Computed values

Task: estimate the r2SCAN result for FeNi2GaN in P4/mmm.
Answer: electrons per atom (filled shells, Fe 3d) 6.7, band centre from the Fermi level (filled shells, Fe 3d) -2.90 eV, electrons per atom (filled shells, Ni 3d) 8.8, band centre from the Fermi level (filled shells, Ni 3d) -2.28 eV, electrons per atom (filled shells, Ga 4s) 1.3 and band centre from the Fermi level (filled shells, Ga 4s) -7.90 eV

Q: What does r2SCAN give for Pt<sub>4</sub>Pd<sub>4</sub>Sb in I4/mmm?
A: The reflectance (450 nm) is 62 %, the reflectance (550 nm) is 67 %, the reflectance (633 nm) is 68 % and the reflectance (650 nm) is 68 %.

Task: estimate the r2SCAN result for HfCaGe<sub>2</sub>O<sub>7</sub> in C2.
Answer: density 5.40 g/cm³

Q: What does r2SCAN give for SnZn<sub>4</sub>Au<sub>3</sub>Sr<sub>2</sub> in P-4m2?
A: The colour CIELAB (L*) is 87, the colour CIELAB (a*) is -3, the colour CIELAB (b*) is 1 and the colour CIELAB (C*) is 3.

Q: What does r2SCAN give for Sm2OSeF2 in P63/m?
A: The bulk over shear modulus is 1.84, the longitudinal sound speed is 4.80 km/s, the transverse sound speed is 2.70 km/s, the mean sound speed is 3.00 km/s, the Debye temperature is 347 K and the minimum lattice thermal conductivity is 0.86 W/(m K).

Q: What does r2SCAN give for InHfCo<sub>2</sub> in P4/mmm?
A: The net magnetic moment is 0.0 μB per atom.

Q: What does r2SCAN+rVV10 give for GaTlCs<sub>2</sub>Cl<sub>6</sub> in Fm-3m?
A: The distance to the next valence band is 0.93 eV.

Q: What does r2SCAN+rVV10 give for Pu<sub>2</sub>LaRb<sub>3</sub>Se<sub>6</sub> in C2/m?
A: The net magnetic moment is 0.8 μB per atom.

Task: estimate the r2SCAN+rVV10 result for C9H11BrN2O3 in P-1.
Answer: electron mass (at 10° from [11−1]) 6.5 m_e and electron mass (at 6° from [111]) 14 m_e

Task: estimate the r2SCAN result for K2LiNbO4 in C2/m.
Answer: mean Bader charge (K) 0.85 e, mean Bader charge (Li) 0.90 e, mean Bader charge (Nb) 2.63 e and mean Bader charge (O) -1.30 e

Q: What does r2SCAN give for NiCoZr<sub>2</sub> in P-1?
A: The field gradient Vzz (Co) is 3.92 ×10²¹ V/m², the field gradient's asymmetry (Co) is 0.07, the quadrupole coupling size (Co) is 39.8 MHz, the highest NQR line (Co) is 8.52 MHz, the field gradient Vzz (Ni) is 3.28 ×10²¹ V/m² and the field gradient's asymmetry (Ni) is 0.62.

Task: estimate the r2SCAN+U shifted to the HSE06 gap result for Co<sub>2</sub>Ca<sub>3</sub>Si<sub>4</sub>O<sub>14</sub> in Cm.
Answer: refractive index at 589 nm (at 12° from c) 1.70, refractive index at 589 nm (at 11° from a) 1.77 and refractive index at 589 nm (along b) 1.78

Task: estimate the r2SCAN+rVV10 result for Au<sub>2</sub>PuRbSb<sub>2</sub> in P-3m1.
Answer: formation energy -0.7 eV per atom

Task: estimate the r2SCAN result for RuMoV<sub>2</sub> in Fm-3m.
Answer: permittivity at 633 nm (ε1) 6.6 and permittivity at 633 nm (ε2) 37

Task: estimate the r2SCAN result for SnIn<sub>2</sub>SrO<sub>6</sub> in R3.
Answer: electrons per atom (filled shells, In 5s) 0.6, band centre from the valence band top (filled shells, In 5s) -4.59 eV, electrons per atom (filled shells, In 5p) 0.7, band centre from the valence band top (filled shells, In 5p) -2.61 eV, electrons per atom (filled shells, Sn 5s) 0.7 and band centre from the valence band top (filled shells, Sn 5s) -5.73 eV

Q: What does r2SCAN give for Ti<sub>2</sub>SrBa<sub>2</sub>O<sub>7</sub> in I4/mmm?
A: The formation energy is -3.3 eV per atom.

Task: estimate the HSE06 result for Li<sub>2</sub>RbPSe<sub>4</sub> in I-42m.
Answer: computed band gap 2.4 eV

Task: estimate the r2SCAN+U shifted to the HSE06 gap result for NaCoAsO4 in R-3.
Answer: refractive index at long wavelengths 1.71, electronic permittivity 2.94, refractive index at 589 nm 1.74, birefringence at long wavelengths 0.021, birefringence at 589 nm 0.024 and Abbe number 36

Q: What does r2SCAN shifted to the HSE06 gap give for CsRuS<sub>2</sub>O<sub>8</sub> in C2/m?
A: The computed onset above band gap is 0.41 eV, the onset of direct absorption at 10 per μm is 3.48 eV, the direct absorption at 589 nm is 0.00 per μm and the efficiency of an ideal solar cell 0.5 μm thick by direct absorption is 3.2 %.

Q: What does r2SCAN give for Pt2Ag5Au5 in C2/m?
A: The mean Bader charge (Pt) is -0.30 e, the mean Bader charge (Ag) is 0.25 e and the mean Bader charge (Au) is -0.13 e.

Task: estimate the r2SCAN result for Na3Ca2NpS6 in C2/m.
Answer: field gradient Vzz (Ca) 0.85 ×10²¹ V/m², field gradient's asymmetry (Ca) 0.04, quadrupole coupling size (Ca) 0.837 MHz and highest NQR line (Ca) 0.179 MHz

Q: What does r2SCAN give for Ru<sub>4</sub>NbTi<sub>5</sub> in P4/mmm?
A: The absorption of a small sphere in water (400 to 700 nm) is 7.7 μm²/μm³ and the absorption of a small sphere in water (700 to 1350 nm) is 3.9 μm²/μm³.

Task: estimate the r2SCAN+U+rVV10 result for NiAgF<sub>2</sub> in R-3m.
Answer: electrons per atom (filled shells, Ag 4d) 9.9, band centre from the Fermi level (filled shells, Ag 4d) -3.79 eV, electrons per atom (filled shells, Ni 3d) 8.2, band centre from the Fermi level (filled shells, Ni 3d) -6.19 eV, electrons per atom (filled shells, F 2p) 5.7 and band centre from the Fermi level (filled shells, F 2p) -8.02 eV

Q: What does r2SCAN+rVV10 give for SnK<sub>2</sub>Te<sub>3</sub> in Cmce?
A: The bulk modulus is 19 GPa.